Task: estimate the r²SCAN result for Ca3HfO6Pb (R-3c).
Answer: magnetic moment 0.0 μB per atom

Q: What does r²SCAN give for Fe3LiMn3P4 (P-6m2)?
A: The magnetic moment is 0.9 μB per atom.

Q: What does r2SCAN+D4 give for LiSe2Y (R-3m)?
A: The magnetic moment is 0.0 μB per atom.

Q: What does r2SCAN+rVV10 give for SiThTi (P4/nmm) (remark: the magnetic order is undecided)?
A: The magnetic moment is 0.1 μB per atom.

Q: What does PBE give for AgCsSe3Zr (Cmcm)?
A: The magnetic moment is 0.0 μB per atom.

Task: estimate the r²SCAN result for FeBe4Ga (F-43m).
Answer: magnetic moment 0.0 μB per atom

Q: What does r2SCAN+rVV10 give for AlKNi2O6 (Cm)?
A: The magnetic moment is 0.0 μB per atom.

Q: What does r²SCAN give for La2AlGe2 (Cmcm) (remark: the magnetic order is undecided)?
A: The magnetic moment is 0.1 μB per atom.

Task: estimate the r2SCAN+rVV10 result for Cl2CrO2 (P21).
Answer: magnetic moment 0.0 μB per atom

Q: What does r²SCAN give for K6Na2OSe (Fm-3m)?
A: The magnetic moment is 0.0 μB per atom.

Q: What does r²SCAN give for CrPPd (Pnma)?
A: The magnetic moment is 1.0 μB per atom.

Q: What does PBE give for KPt4Sn2 (I4/mcm)?
A: The magnetic moment is 0.0 μB per atom.